| Crystal | Case | Theory | Remark | Result |
|---|---|---|---|---|
| one Si atom on free-standing graphene with a trivacancy | TS geometry for crossing the membrane | r²SCAN+rVV10 | bonds of the sheet break open; the top is no saddle, but the path's highest minimum | distance from the sheet's mid-plane 0.10 Å; Bader charge of Si 2.46 e; magnetic moment in the PAW sphere of Si 0.00 μB; shortest distance from the guest Si to the sheet's C 1.73 Å; largest displacement of an atom of the sheet 0.49 Å; deformation energy of the sheet 1.81 eV |
| amorphous In-Ga-Zn oxide (In:Ga:Zn = 10:1:1) | O atom (bonded to 3 In at 2.09 to 2.23 Å), defect-free, quenched sample 6 | DFT-r2SCAN | such values missed their lab check; a learned potential made the glass | quadrupole coupling C_Q of ¹⁷O 5.36 MHz; field-gradient asymmetry η 0.30 |